Compound & Symmetry & Case & Method & Thermoelectric power for 10¹⁹ electrons/cm³ at 900 K in the DOS scattering model [μV K⁻¹] & Seebeck coefficient at 900 K and a hole concentration of 10¹⁹ cm⁻³ (scattering rate proportional to the DOS) [μV K⁻¹] \\
\hline
bismuth scandium sulfide BiSc$_{3}$S$_{6}$ & #11 & temperature: 900, bands: hse06, doping: 19 & Boltzmann transport with scattering in proportion to the density of states (r²SCAN's bands fitted to HSE06's, without spin-orbit coupling) & -416 & 404 \\
thallium indium sulfide TlIn$_{5}$S$_{7}$ & #11 & temperature: 900, bands: hse06, doping: 19 & Boltzmann transport with scattering in proportion to the density of states (r²SCAN's bands fitted to HSE06's, with spin-orbit coupling) & -311 & 299 \\
barium zirconium oxide Ba$_{4}$ZrO$_{6}$ & #167 & temperature: 900, bands: hse06, doping: 19 & Boltzmann transport with scattering in proportion to the density of states (r²SCAN's bands fitted to HSE06's, with spin-orbit coupling) & -629 & 461 \\
cesium cadmium phosphide CsCd$_{4}$P$_{3}$ & #123 & temperature: 900, bands: hse06, doping: 19 & Boltzmann transport with scattering in proportion to the density of states (r²SCAN's bands fitted to HSE06's, with spin-orbit coupling) & -308 & 356 \\